crystal & system & theory & remark & domain-wall motion barrier per unit wall area [mJ/m²] \\
\hline
180° domain wall on the (110) plane in tetragonal BaTiO3 & both lattice directions normal to the polar axis strained by -3% & LDA on r2SCAN+rVV10 geometries & not checked against measurements; may not be converged with the cell's length & 128.5 \\